With PBEsol on HSE06 geometries, we obtain for the As_{Ge}-V_{Ge} complex in diamond-cubic Ge (at the measured lattice, charge 0, spin 1/2, about Cs symmetry, nucleus: Ge with 4 Ge at 2.44 to 2.47 Å, 4.19 Å from the atom with the most spin, mean of 2 alike) (remark: probably depends on the cell's size; sensitive to the k-mesh; rough, as it's sensitive to the k-mesh; the isotropic part lacks core polarization) an isotropic component of the germanium-73 hyperfine tensor of -6.14 MHz and a ⁷³Ge dipolar hyperfine constant T (A∥ = a_iso + 2T) of -1.93 MHz.